Compound; Theory; Remark; Result
amorphous 55In₂O₃·45HfO₂; r²SCAN+rVV10; a learned potential made the glass; "material density 7.654 g/cm3; E 119 GPa; mean number of nearest neighbours around a cation 5.86; average nearest-neighbor bond length 2.143 Å; ΔE_form -2.40 eV atom⁻¹"
amorphous La58Zr27Al15 oxide; r²SCAN+rVV10; a learned potential made the glass; "material density 5.744 g/cm3; E 98.1 GPa; mean number of nearest neighbours around a cation 6.33; average nearest-neighbor bond length 2.323 Å; ΔE_form -3.66 eV atom⁻¹"
amorphous As39Si17Sb11Se33; r²SCAN+rVV10; a learned potential made the glass; "material density 4.243 g/cm3; E 18.5 GPa; average CN 2.84; average nearest-neighbor bond length 2.450 Å; ΔE_form -0.107 eV atom⁻¹"
amorphous Si79B11Li10 oxide; r²SCAN+rVV10; a learned potential made the glass; "material density 2.184 g/cm3; E 61.8 GPa; mean number of nearest neighbours around a cation 3.86; average nearest-neighbor bond length 1.637 Å; ΔE_form -2.88 eV atom⁻¹"
amorphous As19Ge8Se51.1Te21.9; a learned potential; -; "mass density ρ_m 4.540 g/cm3; atomic density (N) 30.95 atoms/nm³; mean coordination number (MCN) 2.375"
a-Ge₃₂As₁₁Te₅₇; r²SCAN+rVV10; a learned potential made the glass; "material density 5.357 g/cm3; E 23.5 GPa; average CN 2.77; average nearest-neighbor bond length 2.649 Å; ΔE_form 0.0624 eV atom⁻¹"
amorphous 60La₂O₃·40Nb₂O₅; r²SCAN+rVV10; a learned potential made the glass; "material density 5.620 g/cm3; E 72.5 GPa; mean number of nearest neighbours around a cation 6.49; average nearest-neighbor bond length 2.309 Å; ΔE_form -3.44 eV atom⁻¹"
amorphous In16Se84; r²SCAN+rVV10; a learned potential made the glass; "material density 4.776 g/cm3; E 18.9 GPa; average CN 2.66; average nearest-neighbor bond length 2.545 Å; ΔE_form -0.153 eV atom⁻¹"